Computed values

Mn on Ga's site next to a vacancy of N in wurtzite GaN (space group P63mc) (charge 0, spin 5/2, about Cs symmetry, nucleus: Ga with 4 N at 1.91 to 1.95 Å, 3.16 Å from the atom with the most spin) was studied in HSE06, where its nuclear quadrupole coupling constant (NQCC) of gallium-69 equals -9.37 MHz, its η_EFG equals 0.61, its Voronoi atomic spin population ρ equals 0.009 electrons, its atomic s spin population ρs (PAW sphere) equals 0.003 electrons, its atomic p spin population ρp (PAW sphere) equals 0.002 electrons and its d-orbital spin population in the atom's PAW sphere equals 0.003 electrons.